Computed values

* fcc lanthanum metal (Fm-3m): PBE density of states within about 0.2 eV of the Fermi level 1.803 states/eV per atom, mean Fermi velocity 4.488 10⁵ m/s